First-principles data

| Formula | Space group | Case | Method | Remark | Indium-115 isotropic HFC constant [MHz] | Axial hyperfine parameter b for indium-115 (with A∥ = a + 2b) [MHz] |
|---|---|---|---|---|---|---|
| bixbyite indium oxide | Ia-3, No. 206 | complex of a Zn-on-In substitution and a Zn-on-In substitution, charge -1, spin 1/2, on the In site with 6 O at a mean 2.18 Å and the In site with 6 O at a mean 2.19 Å, about C1 symmetry, nucleus: In with 6 O at 2.13 to 2.25 Å, 2.25 Å from the atom with the most spin | DD-PBE0 on HSE06 geometries | this charge is never the stable one; the isotropic part lacks core polarization | -90.2 | -0.82 |